When interstitial Zn in rutile MgF2 [P42/mnm] is calculated with hybrid DFT (HSE06) (remark: the guest may have taken a host atom's site), the d_min(Zn–F), q = +2 is 1.84 Å.